Computed values

Compound, System, Theory, Remark, Mean cation Bader charge in cation plane 1 [e], Mean cation Bader charge in cation plane 2 [e], Mean cation Bader charge in cation plane 3 [e], Mean cation Bader charge in cation plane 4 [e], Mean cation Bader charge in cation plane 5 [e], Mean cation Bader charge in cation plane 6 [e]
"short-circuited CoSi2/o-HfO2/CoSi2 heterostructure (polar Pca2_1 phase, Co-terminated electrodes, all layers (001)-oriented)", "8 cation planes thick, fluorite-type CoSi2 strained to fit the film, abrupt single-domain model, polarization counted from cubic fluorite, polarized from bottom to top, with one O moved from the film's outermost layer into the electrode at the top interface, one per 52 Å², neutral cell, planes counted from the interface that the polarization points away from", r2SCAN+rVV10, not checked against measurements; the electrode is strained by up to 5.6%, 2.60, 2.66, 2.66, 2.66, 2.66, 2.66
SrIrO3(001)/wz-GaN(0001)/SrIrO3(001) heterostructure in short circuit with IrO2 electrode termination at both interfaces, "8 cation planes thick, cubic perovskite SrIrO3 strained to fit the film, single domain, planes counted from the interface that the polarization points away from", r2SCAN+rVV10, not checked against measurements; an electrode reconstructed; an interface reacted, 1.64, 1.61, 1.62, 1.62, 1.62, 1.62